Computed values

formula & symmetry & system & method & remark & ¹⁷⁷Hf isotropic hyperfine parameter a$_{iso}$ [MHz] & ¹⁷⁷Hf anisotropic hyperfine parameter b (A∥ = a + 2b) [MHz] \\
\hline
HfO2 & Pca21 & Al on Hf's site next to Ta on Hf's site, charge -1, spin 1/2, about C1 symmetry, nucleus: Hf with 7 O at 2.08 to 2.26 Å, 3.36 Å from the atom with the most spin & PBEsol on HSE06 geometries & hardly checked against measurements for such a metal; the electron may be partly the host's own; the isotropic part lacks core polarization & 15.3 & -0.59 \\